Calculated properties

formula & space group & case & theory & theoretical band gap [eV] \\
\hline
V2Al3 & P4/m & (110) surface, 8.5 Å film & HSE06 & 0.00 \\